DFT results

- TaAgBa₂O₅ in R3: DFT (r2SCAN) mean atomic volume 17 Å^3/atom
- Al₃InN₄ in P2₁: DFT (r2SCAN) mean atomic volume 12 Å^3/atom
- V₄PdO₉ in P4/n: r2SCAN+U mean atomic volume 12 Å^3/atom
- Ta₄Si in C2: DFT (r2SCAN) mean atomic volume 17 Å^3/atom